Simulation summary

DFT (r2SCAN) run on orthorhombic FePd14Pt [Amm2] finished: resistivity times mean free path along worst axis = 14.4 ×10⁻¹⁶ Ω m², spin polarisation of current = 28 %
DFT (r2SCAN) run on hexagonal TmPtSn [P-62m] finished: resistivity times mean free path along worst axis = 48.3 ×10⁻¹⁶ Ω m²
DFT (r2SCAN) run on rhombohedral Sc8GeP3Te4 [R-3m] finished: resistivity times mean free path along worst axis = 50.4 ×10⁻¹⁶ Ω m²
DFT (r2SCAN) run on orthorhombic Y2Ru4IrB4 [Fmmm] finished: resistivity times mean free path along worst axis = 21.7 ×10⁻¹⁶ Ω m²